When the reaction TiCpCl3(g) + 7/2 SiHCl3(g) + 6 H2(g) → TiSi2(s) + 3/2 SiCl2(g) + 5/2 C2H4(g) + 21/2 HCl(g) is calculated with CCSD(T) with measured sublimation enthalpies and rev-vdW-DF2's formation energy of the solid, the ΔH_298K for the reaction is 10.60 eV.

We ran ωB97M-V with measured sublimation enthalpies on the reaction Ir(C2H4)2(acac)(g) → Ir(s) + C2H4(g) + 5/2 C2H2(g) + 2 CO(g) + 3 H2(g) (acac: acetylacetonate) (remark: this method missed its lab check) and found that its ΔH_298K for the reaction is 6.96 eV.

We ran ωB97M-V with measured sublimation enthalpies and rev-vdW-DF2's formation energy of the solid on the reaction Ni(EtCp)2(g) + 1/2 Si2H6(g) → NiSi(s) + 2 cyclo[C(CHCH3)CHCHCHCH](g) + 5/2 H2(g) (remark: this method missed its lab check) and found that its ΔH_298K for the reaction is 0.30 eV.

When the reaction Pt(CH3)3Cp(g) + (CH3)3CNH2(g) → Pt(s) + CH3C(CH2)NH2(g) + 9/2 C2H4(g) is calculated with ωB97M(2) with measured sublimation enthalpies (remark: the same calculation in ωB97M-V missed its lab check), the ΔH_298K for the reaction is 1.82 eV.

When the reaction Ni(PF3)4(g) + 2 SiH3N(CH3)2(g) → NiSi2(s) + 2 HN(CH3)2(g) + 4 PF3(g) + 2 H2(g) is calculated with CCSD(T) with measured sublimation enthalpies and rev-vdW-DF2's formation energy of the solid, the ΔH_298K for the reaction is 0.95 eV.

We ran ωB97M-V with measured sublimation enthalpies on the reaction Ru(Me-amd)2(CO)2(g) + 3/2 SiH4(g) → Ru(s) + 3/2 SiH3N(C(CH3)(NCH3))(CH3)(g) + 1/2 C2H6(g) + CH2NH(g) + 2 CO(g) (Me-amd: N,N'-dimethylacetamidinate) (remark: this method missed its lab check) and found that its ΔH_298K for the reaction is 0.07 eV.

When the reaction Ni(iPr-amd)2(g) + 1/2 [AlCl3]2(g) + 1/2 H2(g) → NiAl(s) + 2 CH3CH(CH3)NC(CH3)NC(CH3)CH3(g) + 3 HCl(g) (iPr-amd: N,N'-diisopropylacetamidinate) is calculated with ωB97M-V with measured sublimation enthalpies and rev-vdW-DF2's formation energy of the solid (remark: this method missed its lab check), the ΔH_298K for the reaction is 3.10 eV.

We ran CCSD(T) with measured sublimation enthalpies on the reaction Ni(acac)2(g) → Ni(s) + 5/2 C2H4(g) + 4 CO(g) + CH4(g) (acac: acetylacetonate) and found that its ΔH_298K for the reaction is 3.63 eV.

When the growth of solid Ti5Si3 from vapor-phase reactants (5 TiI4 + 30 SiH2Cl2 → Ti5Si3 + 20 SiCl3I↑ + 16 H2↑ + 7 SiH4↑) is calculated with ωB97M(2) with measured sublimation enthalpies and rev-vdW-DF2's formation energy of the solid (remark: the same calculation in ωB97M-V missed its lab check), the ΔH_298K for the reaction is 1.79 eV.

We ran ωB97M-V with measured sublimation enthalpies and rev-vdW-DF2's formation energy of the solid on the reaction TaH3Cp2(g) + 2 SiCl4(g) + 25/6 H2(g) → TaSi2(s) + 10/3 CH3CCH(g) + 8 HCl(g) (remark: this method missed its lab check) and found that its ΔH_298K for the reaction is 9.50 eV.

When the reaction CoH(PF3)4(g) + 4 SiH3Cl(g) → CoSi2(s) + 4 PF3(g) + 2 SiCl2(g) + 13/2 H2(g) is calculated with ωB97M-V with measured sublimation enthalpies and rev-vdW-DF2's formation energy of the solid (remark: this method missed its lab check), the ΔH_298K for the reaction is 1.84 eV.

We ran ωB97M-V with measured sublimation enthalpies on the overall reaction WCl6(g) + (3/2) CH3OH(g) = W(s) + (3/2) CO(g) + 6 HCl(g) (remark: this method missed its lab check) and found that its ΔH_298K for the reaction is 1.03 eV.

When the reaction MoOCl4(g) + 2 Al(CH3)3(g) → Mo(s) + 2 Al(CH3)Cl2(g) + CO(g) + 3 CH4(g) is calculated with CCSD(T) with measured sublimation enthalpies, the ΔH_298K for the reaction is -5.62 eV.

We ran ωB97M(2) with measured sublimation enthalpies and rev-vdW-DF2's formation energy of the solid on the reaction Ru(EtCp)2(g) + Al(C2H5)3(g) → RuAl(s) + 11/6 EtCpH(g) + 7/2 C2H4(g) + 1/6 CH4(g) (EtCpH: 1-ethylcyclopentadiene) (remark: the same calculation in ωB97M-V missed its lab check) and found that its ΔH_298K for the reaction is 2.24 eV.

We ran ωB97M(2) with measured sublimation enthalpies on the reaction Rh(MeCp)(chd)(g) + 12 O2(g) → Rh(s) + 12 CO2(g) + 15/2 H2(g) (chd: 1,3-cyclohexadiene) (remark: the same calculation in ωB97M-V missed its lab check) and found that its ΔH_298K for the reaction is -49.87 eV.

When the reaction Ti(N(CH3)2)2Cl2(g) + 2 Al(CH3)3(g) + 3/2 H2(g) → TiAl(s) + Al(CH3)Cl2(g) + 2 CH3NCH2(g) + 5 CH4(g) is calculated with CCSD(T) with measured sublimation enthalpies and rev-vdW-DF2's formation energy of the solid, the ΔH_298K for the reaction is -0.38 eV.

We ran ωB97M(2) with measured sublimation enthalpies and rev-vdW-DF2's formation energy of the solid on the reaction 1/2 [ScBr3]2(g) + 4 SiHCl3(g) → ScSi(s) + 3 SiBrCl3(g) + 1/2 H2(g) + 3 HCl(g) (remark: the same calculation in ωB97M-V missed its lab check) and found that its ΔH_298K for the reaction is 3.64 eV.

When the reaction CoCp2(g) + 20 H2O(g) → Co(s) + 10 CO2(g) + 25 H2(g) is calculated with ωB97M-V with measured sublimation enthalpies (remark: this method missed its lab check), the ΔH_298K for the reaction is 6.40 eV.

We ran ωB97M-V with measured sublimation enthalpies and rev-vdW-DF2's formation energy of the solid on the reaction Rh(acac)3(g) + SiHCl3(g) + 5/2 H2(g) → RhSi(s) + 3 CH3CCH(g) + 3 CH2CO(g) + 3 HCl(g) + 3 H2O(g) (acac: acetylacetonate) (remark: this method missed its lab check) and found that its ΔH_298K for the reaction is 8.44 eV.

We ran ωB97M-V with measured sublimation enthalpies on the reaction Ti(N(CH3)2)3Cp(g) + 6 H2(g) → Ti(s) + 3 HCN(g) + 8 CH4(g) (remark: this method missed its lab check) and found that its ΔH_298K for the reaction is -1.16 eV.

When the reaction 5 Ni(dmap)2(g) + 13 Al(C2H5)3(g) → Ni5Al3(s) + 10 Al(C2H5)2(dmap)(g) + 19/2 C2H4(g) + 19/2 C2H6(g) (dmap: 1-dimethylamino-2-propoxide) is calculated with ωB97M-V with measured sublimation enthalpies and rev-vdW-DF2's formation energy of the solid (remark: this method missed its lab check), the ΔH_298K for the reaction is -25.42 eV.

When the reaction Cu(acac)2(g) + 2 AlH3(N(CH3)3)(g) → Cu(s) + 2 AlH2(acac)(g) + 2 N(CH3)3(g) + H2(g) (acac: acetylacetonate) is calculated with ωB97M-V with measured sublimation enthalpies (remark: this method missed its lab check), the ΔH_298K for the reaction is -3.19 eV.

When the reaction Mo((CH3)3CN)2(N(CH3)2)2(g) + 4 SiH3Cl(g) → MoSi2(s) + (CH3)3CNH2(g) + CH3C(CH2)CH3(g) + 2 CH3NCH2(g) + 2 SiCl2(g) + 13/2 H2(g) + 1/2 N2(g) is calculated with ωB97M-V with measured sublimation enthalpies and rev-vdW-DF2's formation energy of the solid (remark: this method missed its lab check), the ΔH_298K for the reaction is 1.48 eV.

When the reaction TiI4(g) + SiCl4(g) + 4 H2(g) → TiSi(s) + 4 HCl(g) + 4 HI(g) is calculated with CCSD(T) with measured sublimation enthalpies and rev-vdW-DF2's formation energy of the solid, the ΔH_298K for the reaction is 5.32 eV.